Simulation summary

## orthorhombic Al2Cu3Co in No. 65
r²SCAN+rVV10 results
calculated band gap: 0.00 eV

## InAlPSb in P-4m2
PET-OMAD-S (machine-learned potential) results
remark: without LO-TO splitting
highest zone-center phonon: 371 cm-1

## Rb3Bi3Te2SSe3 in Cm
optB88-vdW results
remark: doubtful
hole mass (harmonic mean over directions): 0.773 m_e

## monoclinic AlIn3NP3 in No. 8, +5.4% shear strain between [001] and [010]
GFN1-xTB (tight binding) results
lowest optical phonon at the zone centre (negative if imaginary): 42.51 cm⁻¹

## Ti4In2CO in P-3m1
PET-OMat-S (machine-learned potential) results
elastic constant C44: 75.30 GPa
Poisson's ratio (Hill average): 0.260
longitudinal speed of sound in a polycrystal: 5.786 km/s
transverse speed of sound in a polycrystal: 3.296 km/s
elastic Debye temperature: 442.3 K

## orthorhombic Zr3Mg in No. 69
DFT-r2SCAN results
lattice constant a: 6.274 Å
lattice constant b: 6.277 Å
lattice constant c: 9.146 Å
density: 5.495 g/cm³
mean distance to the nearest neighbour: 3.137 Å
mean distance from Zr to its 12 nearest neighbours: 3.170 Å

## HfSn2S6 in R-3, at 1.5 GPa
rVV10 results
volume: 22.7 Å³/atom

## monoclinic AlZn3 in No. 12, -1% biaxial strain in the (010) plane
DFT-HSE06 results
calculated band gap: 0.00 eV

## monoclinic PtTaGe in No. 11
DFT-PBEsol results
remark: without LO-TO splitting
highest zone-center phonon: 245 cm-1

## cubic perovskite NbSrO3
DFT-r2SCAN results
density of states within about 0.4 eV of the Fermi level: 0.244 states/eV per atom
highest zone-centre vibration of the computed cell: 756.8 cm⁻¹

## tetragonal ordered Cd0.5Zn0.5SiAs2 in No. 82, -1% biaxial strain in the (100) plane
DFT-r2SCAN results
remark: without LO-TO splitting
highest zone-center phonon: 399 cm-1

## rhombohedral AuBa2Si in No. 160
PET-OMAD-S (machine-learned potential) results
formation energy: -0.55 eV/atom